DFT results

Ba3Sn2Sb4 (space group C2/m), 121Sb nuclear gamma resonance (NGR) spectrum | r²SCAN+rVV10 | mean isomer shift against InSb -0.20 mm/s
TlCu2ZrCl8 (space group P-1) | hybrid DFT (HSE06) | sizes of the largest moments within atomic spheres (Cu) 0.35 μB
weberite-type La3NbO7 (space group Pnma) | DFT (r2SCAN) | electron density of states mass 3.7 m_e | effective density of conduction states at 300 K 1.8e+20 per cm³ | distance to the next conduction band 0.00 eV | hole mass 2.7 m_e | hole density of states mass 3.7 m_e | effective density of valence states at 300 K 1.8e+20 per cm³
C6H15NO4 (space group P-3) | r²SCAN+rVV10 | shear modulus 11.4 GPa | Young's modulus 28.2 GPa | Poisson ratio 0.24 | density 1.47 g/cm³ | hydrostatic bulk modulus 18.0 GPa | universal anisotropy index 0.29
Co2Ta2O7 (space group C2/m) | r²SCAN+U | Neel temperature 16 K | mean field temperature 26 K | Curie Weiss temperature -22 K | magnon bandwidth 5.1 meV | fastest magnon speed 2.1 km/s | slowest magnon speed 1.2 km/s
NaMgF3 (space group Pm-3m) | r²SCAN shifted to the HSE06 gap | refractive index at long wavelengths 1.35 | electronic permittivity 1.82 | refractive index at 589 nm 1.35 | Abbe number 110 | onset of direct absorption at 1 per μm 8.81 eV | calculated onset above band gap 0.45 eV; vs expt.: NaMgF3 (neighborite, Pnma): refractive index 1.364 (at 589 nm, mean index)
CrO2F2 (space group P21/c) | r²SCAN+rVV10 | elastic constant (C44) 16.9 GPa | elastic constant (C55) 21.1 GPa | elastic constant (C66) 15.6 GPa | elastic constant (C15) 0.4 GPa | elastic constant (C25) -1.1 GPa | elastic constant (C35) -8.2 GPa
YPtZn (space group Cmcm) | DFT (r2SCAN) | energy of formation -1.01 eV/atom